Computed values

r2SCAN meta-GGA predicts that Yb₃GdO₄F [R3m] has a magnetic moment of 0.00 Bohr magnetons per atom.

r2SCAN meta-GGA predicts that LaPtBN [P4/nmm] has a magnetic moment of 0.00 Bohr magnetons per atom.

r2SCAN+rVV10 gives NaIO3 [Cc] a magnetic moment of 0.00 Bohr magnetons per atom.

DFT (PBE) predicts that LiCa₂C₃H [P4/mbm] has a magnetic moment of 0.00 Bohr magnetons per atom.